Calculated properties

Compound; Space group; Case; Method; Remark; Result
tetragonal SrCa6Mg2; P4/mmm, tetragonal; V_Ca× defect (site 2 of 3), 36-atom simulation cell; r²SCAN; -; density of states within about 0.4 eV of the Fermi energy 1.038 states/eV per atom
Ca8As4BrClI2; P2/m; -; LDA; doubtful: it includes the strain energy of another functional's geometry; formation energy -1.7 eV per atom
rhombohedral Mg4RhPd2Ag; R-3m, rhombohedral; V_Ag× defect, 32-atom simulation cell; GGA-PBEsol; -; density of states within about 0.4 eV of the Fermi energy 0.403 states/eV per atom
tetragonal UNi2P2; I4/mmm, tetragonal; -; PBEsol+SOC; -; "density of states within about 0.2 eV of the Fermi energy 1.427 states/eV per atom; maximum site-projected spin moment 1.045 Bohr magnetons; maximum on-site orbital magnetic moment (absolute value) 1.082 Bohr magnetons"
rhombohedral ZnCdSn2O6; R3, rhombohedral; -; PBEsol+D3; -; atomic volume 12 Å³ per atom
hexagonal Zr2VFe3; P6_3/mmc, hexagonal; Ta_V defect, sublattice concentration 1/6; r²SCAN; doubtful; "density of states within about 0.4 eV of the Fermi energy 0.807 states/eV per atom; degree of spin polarisation around EF 14.43 %; total spin magnetic moment of the cell 23.22 Bohr magnetons; maximum site-projected spin moment 2.460 Bohr magnetons"
hexagonal CaVB4; P6/mmm, hexagonal; -; PBEsol+DMFT; -; "largest lasting magnetic moment of any d shell in the paramagnetic regime 0.154 Bohr magnetons; max. d-shell μ_inst 1.771 Bohr magnetons"
rhombohedral BaMo6Te8; R-3, rhombohedral; Te_i× defect, pure-element reservoirs, 30-atom supercell; HSE; doubtful: it includes the strain energy of another functional's geometry; formation energy 1.7 eV